First-principles data

We ran r²SCAN on CaWO4 in I41/a and found that its lattice constant a is 5.258 Å and its lattice constant c is 11.36 Å. When CaWO4 (I41/a) is measured, a = 5.24, c = 11.38 Å (scheelite). We ran r²SCAN on a La3FeC3(110) slab in Cmcm (thickness t = 13.4 Å) and found that its density of states within about 0.2 eV of the Fermi level is 0.395 states/eV per atom, its spin polarisation near the Fermi level is 10.52 % and its largest spin moment on one atom is 1.516 μB. When a BaCuZn2(11-20) slab in R-3m (thickness t = 8.5 Å) is calculated with SOGGA, the work function is 2.8 eV. When a Mn2PAs(010) slab in Pmn21 (thickness t = 10.6 Å) is calculated with LDA, the density of states within about 0.2 eV of the Fermi level is 0.635 states/eV per atom, the spin polarisation near the Fermi level is -2.69 % and the largest spin moment on one atom is 2.893 μB. When a Pt4Ni(110) slab in I4/m (thickness t = 12.9 Å) is calculated with PET-OMat-S (machine-learned potential), the surface energy is 2.4 J/m². When CoNiCuAl in F-43m is calculated with MACE-MPA-0 (machine-learned potential), the volume is 12 Å³ per atom. We ran OFR2 on neutral xenon at an interstitial site (Xe_i) in PtRh2S4 in I41/amd (calculated in a cell of 28 atoms) and found that its density of states within about 0.4 eV of the Fermi level is 0.407 states/eV per atom. When a tungsten-on-hafnium substitution (W_Hf) in HfZrTi2N4 in R-3m (substituted fraction x = 1/4) is calculated with MACE-MPA-0 (machine-learned potential), the substitution energy is 3.3 eV. When a (0001) thin film of Ag3Sn (around 7 Å in thickness) is calculated with LDA (remark: doubtful), the density of states within about 0.2 eV of the Fermi level is 0.322 states/eV per atom. When the (101) surface of HfTa4Nb5 in P4/mmm (9.7 Å film) is calculated with HSE06, the calculated band gap is 0.0 eV. We ran r²SCAN on a FeCu2Al4(0001) slab in R-3m (thickness t = 19.7 Å) and found that its calculated band gap is 0.0 eV. When Cs2Hg3Se4 in C2/m is calculated with evGW0@PBEsol, the calculated widest gap near the Fermi level is 1.992 eV and the calculated gap between filled and empty levels is 1.992 eV. Measurements on Cs2Hg3Se4 (Ibam) find a band gap of 2.1 eV. We ran r²SCAN on a gold-on-nickel substitution (Au_Ni) in Mg2Sc3Ni3 in P63/mcm (substituted fraction x = 1/12) and found that its substitution energy is -1.0 eV. When Pb substituting for Sc in thortveitite (Sc2Si2O7) in C2/m (1 in 6) is calculated with vdW-DF-cx (remark: doubtful: it includes the strain energy of another functional's geometry), the substitution energy is 7.7 eV. When the (100) surface of Cs2CuAuCl6 in I4/mmm (10.7 Å film) is calculated with MACE-MPA-0 (machine-learned potential), the surface energy is 0.1 J/m². We ran LDA on TiTa2Si4Ge2 in P1 (remark: doubtful: it includes the strain energy of another functional's geometry) and found that its energy of mixing from TiTa2Ge6 and TiTa2Si6 in the C222 structure is 17.99 meV/atom. When a tellurium-on-iodine substitution (Te_I) in NaH2I in P21/m (substituted fraction x = 1/8) is calculated with LDA (remark: doubtful: it includes the strain energy of another functional's geometry), the substitution energy is 3.1 eV. When La2PtSi2 in C2/m is calculated with r²SCAN, the density of states within about 0.4 eV of the Fermi level is 0.569 states/eV per atom. We ran HSE06 on MnCu3O4 in Fmmm and found that its density of states within about 0.4 eV of the Fermi level is 0.186 states/eV per atom, its spin polarisation near the Fermi level is 94.16 % and its largest spin moment on one atom is 3.487 μB. We ran r²SCAN on neutral boron at an interstitial site (B_i) in TiNbZn4 in F-43m (calculated in a cell of 24 atoms) and found that its density of states within about 0.4 eV of the Fermi level is 0.699 states/eV per atom. When a HfCoSi(100) slab in P4/nmm (thickness t = 11.1 Å) is calculated with PBEsol, the density of states within about 0.2 eV of the Fermi level is 0.717 states/eV per atom. We ran MS-B86bl on Au2Ni3Sn2 in R-3m and found that its density of states within about 0.4 eV of the Fermi level is 0.489 states/eV per atom. When Y3Cu3Al2In in Amm2 is calculated with PBEsol, the formation energy is -0.5 eV per atom. When Mg3S2Te in Cm is calculated with HSEsol, the mean electron effective mass is 0.24 electron masses.